With GGA-PBE, we obtain for the (1 0 0) face of SnCO4 (I-4, No. 82) (7.3 Å film) a mean nearest-neighbour (NN) spacing of 1.502 Å, a film thickness measured between the outermost atomic centers of 5.452 Å and a shortest nearest-neighbor distance of 1.341 Å.
With GGA-PBEsol, we obtain for the (001) surface of AuSn2Sb2 (C2/c) (9.8 Å film) a mean nearest-neighbour (NN) spacing of 2.759 Å, a film thickness measured between the outermost atomic centers of 8.370 Å and a shortest nearest-neighbor distance of 2.749 Å.
Calculations on the (0001) surface of rhombohedral Sb (R-3m) (18.4 Å film) with r²SCAN yield a mean nearest-neighbour (NN) spacing of 2.929 Å, a film thickness measured between the outermost atomic centers of 16.97 Å and a shortest nearest-neighbor distance of 2.926 Å.
With GGA-PBEsol, we obtain for the (110) surface of Cs2SnBr2I4 (Imm2) (6.6 Å film) a mean nearest-neighbour (NN) spacing of 2.971 Å, a film thickness measured between the outermost atomic centers of 3.427 Å and a shortest nearest-neighbor distance of 2.641 Å.
With PBE+D3(BJ), we obtain for a two-dimensional (2D) nanosheet of Hf2SSe2Te (Pm, No. 6) (4 layers) a mean nearest-neighbour (NN) spacing of 2.636 Å, a vertical distance between the top and bottom atoms of 22.42 Å and an average layer spacing d_avg of 6.309 Å.
With GGA-PBE, we obtain for the (1 0 0) face of LaCuAl3 (I4mm, No. 107) (4.3 Å film) a mean nearest-neighbour (NN) spacing of 2.622 Å, a film thickness measured between the outermost atomic centers of 2.351 Å and a shortest nearest-neighbor distance of 2.451 Å.
Calculations on a two-dimensional (2D) nanosheet of GaAlO3 (R3m, No. 160) (2 layers) with PBE+D3(BJ) yield a mean nearest-neighbour (NN) spacing of 1.835 Å, a vertical distance between the top and bottom atoms of 11.40 Å and an average layer spacing d_avg of 6.958 Å.
Calculations on the (10-10) face of gold monosulfide (P6_3mc, No. 186) (13.2 Å film) with GGA-PBEsol yield a mean nearest-neighbour (NN) spacing of 2.369 Å, a film thickness measured between the outermost atomic centers of 11.34 Å and a shortest nearest-neighbor distance of 2.321 Å.
Calculations on the (110) surface of Heusler LuCu2In (Fm-3m) (6.8 Å film) with GGA-PBEsol yield a mean nearest-neighbour (NN) spacing of 2.741 Å, a film thickness measured between the outermost atomic centers of 4.725 Å and a shortest nearest-neighbor distance of 2.719 Å.
Calculations on the (11-20) face of InGaPSb (P3m1, No. 156) (8.4 Å film) with GGA-PBEsol yield a mean nearest-neighbour (NN) spacing of 2.453 Å, a film thickness measured between the outermost atomic centers of 7.110 Å and a shortest nearest-neighbor distance of 2.297 Å.
With GGA-PBE, we obtain for a (110)-oriented film of BaMg2N2 (about 11 Å thick (on the ordered crystal's own axes), with Ca for the outermost Ba) a mean nearest-neighbour (NN) spacing of 2.136 Å, a vertical distance between the top and bottom atoms of 8.400 Å and a separation between a replacement atom and the closest atom in the rest of the thin film of 2.321 Å.
With r²SCAN, we obtain for the (1 0 1) face of LuBa2Cu3O6 (P4/mmm, No. 123) (7.2 Å film) a mean nearest-neighbour (NN) spacing of 2.013 Å, a film thickness measured between the outermost atomic centers of 5.968 Å and a shortest nearest-neighbor distance of 1.783 Å.
Calculations on the (100) surface of B3Sb2As (Imm2) (5.4 Å film) with r²SCAN yield a mean nearest-neighbour (NN) spacing of 2.119 Å, a film thickness measured between the outermost atomic centers of 4.112 Å and a shortest nearest-neighbor distance of 2.027 Å.
Calculations on the (110) surface of Li2MgTl (Fm-3m) (9.4 Å film) with GGA-PBEsol yield a mean nearest-neighbour (NN) spacing of 2.944 Å, a film thickness measured between the outermost atomic centers of 8.329 Å and a shortest nearest-neighbor distance of 2.902 Å.
Calculations on the (010) surface of Ti2SO (Imm2) (6.1 Å film) with GGA-PBEsol yield a mean nearest-neighbour (NN) spacing of 2.083 Å, a film thickness measured between the outermost atomic centers of 4.487 Å and a shortest nearest-neighbor distance of 1.963 Å.
With GGA-PBEsol, we obtain for the (1 0 0) face of CaCo2P2 (I4/mmm, No. 139) (7.6 Å film) a mean nearest-neighbour (NN) spacing of 2.264 Å, a film thickness measured between the outermost atomic centers of 6.242 Å and a shortest nearest-neighbor distance of 2.090 Å.
Calculations on the (0 0 1) face of fcc palladium (17.6 Å film) with r²SCAN yield a mean nearest-neighbour (NN) spacing of 2.754 Å, a film thickness measured between the outermost atomic centers of 15.56 Å and a shortest nearest-neighbor distance of 2.746 Å.
With GGA-PBE, we obtain for the (0 1 0) face of Ga5AlAs6 (Cm, No. 8) (6.1 Å film) a mean nearest-neighbour (NN) spacing of 2.484 Å, a film thickness measured between the outermost atomic centers of 4.553 Å and a shortest nearest-neighbor distance of 2.470 Å.
With GGA-PBE, we obtain for the (1 0 0) face of sodium bismuth sulfide (Fdd2, No. 43) (4.1 Å film) a mean nearest-neighbour (NN) spacing of 2.584 Å, a film thickness measured between the outermost atomic centers of 1.736 Å and a shortest nearest-neighbor distance of 2.536 Å.
With GGA-PBE, we obtain for the (1 0 0) face of PtNi3 (C2/m, No. 12) (4.2 Å film) a mean nearest-neighbour (NN) spacing of 2.491 Å, a film thickness measured between the outermost atomic centers of 2.208 Å and a shortest nearest-neighbor distance of 2.464 Å.
With GGA-PBE, we obtain for the (1 0 0) face of beta-gallium oxide (12.1 Å film) a mean nearest-neighbour (NN) spacing of 1.888 Å, a film thickness measured between the outermost atomic centers of 10.22 Å and a shortest nearest-neighbor distance of 1.852 Å.
Calculations on the (110) surface of Pt2CdZn (P4/mmm) (8.2 Å film) with r²SCAN yield a mean nearest-neighbour (NN) spacing of 2.658 Å, a film thickness measured between the outermost atomic centers of 6.661 Å and a shortest nearest-neighbor distance of 2.565 Å.
With GGA-PBEsol, we obtain for the (11-20) face of CoPtNi (P3m1, No. 156) (3.9 Å film) a mean nearest-neighbour (NN) spacing of 2.381 Å, a film thickness measured between the outermost atomic centers of 2.661 Å and a shortest nearest-neighbor distance of 2.207 Å.
With GGA-PBE, we obtain for the (11-20) face of PbSnSeTe (R3m, No. 160) (6.7 Å film) a mean nearest-neighbour (NN) spacing of 2.810 Å, a film thickness measured between the outermost atomic centers of 4.521 Å and a shortest nearest-neighbor distance of 2.668 Å.
Calculations on a two-dimensional (2D) nanosheet of chromium thiophosphate (C2/m, No. 12) (1 layer) with rev-vdW-DF2 yield a mean nearest-neighbour (NN) spacing of 2.114 Å, a vertical distance between the top and bottom atoms of 3.678 Å, a cell parameter a of 7.207 Å and a b lattice parameter of 10.85 Å.
Calculations on the (0 1 0) face of Ti2CoCu (P2_1/m, No. 11) (6.0 Å film) with LDA yield a mean nearest-neighbour (NN) spacing of 2.282 Å, a film thickness measured between the outermost atomic centers of 5.219 Å and a shortest nearest-neighbor distance of 2.223 Å.
Calculations on the (10-10) face of TaCu (R-3m, No. 166) (6.5 Å film) with GGA-PBE yield a mean nearest-neighbour (NN) spacing of 2.608 Å, a film thickness measured between the outermost atomic centers of 4.664 Å and a shortest nearest-neighbor distance of 2.475 Å.
With rev-vdW-DF2, we obtain for a sheet of SnGeSSe (Pmc21) (4 layers) a mean nearest-neighbour (NN) spacing of 2.568 Å, a vertical distance between the top and bottom atoms of 19.26 Å and an average layer spacing d_avg of 5.473 Å.
With GGA-PBE, we obtain for a (11-20) film of PtNiAl3 (about 8 Å thick, with Ge for the outermost Al) a mean nearest-neighbour (NN) spacing of 2.466 Å, a vertical distance between the top and bottom atoms of 6.588 Å and a separation between a replacement atom and the closest atom in the rest of the thin film of 2.452 Å.
With GGA-PBE, we obtain for the (11-20) face of PdTeSe (P3m1, No. 156) (7.9 Å film) a mean nearest-neighbour (NN) spacing of 2.587 Å, a film thickness measured between the outermost atomic centers of 6.393 Å and a shortest nearest-neighbor distance of 2.551 Å.
Calculations on a two-dimensional (2D) nanosheet of Pt2SSe2Te (P3m1, No. 156) (1 layer) with PBE+D3(BJ) yield a mean nearest-neighbour (NN) spacing of 2.530 Å, a vertical distance between the top and bottom atoms of 7.735 Å and a cell parameter a of 3.770 Å.
Calculations on the (1 1 0) face of CuZnO2 (Pmma, No. 51) (7.9 Å film) with GGA-PBEsol yield a mean nearest-neighbour (NN) spacing of 1.883 Å, a film thickness measured between the outermost atomic centers of 5.965 Å and a shortest nearest-neighbor distance of 1.857 Å.